Simulation summary

| formula | theory | most stable charge with Fermi level in mid gap [e] |
|---|---|---|
| in-layer Se interstitial defect in free-standing ML 2H-MoSe2 | r²SCAN+rVV10 | 0.00 |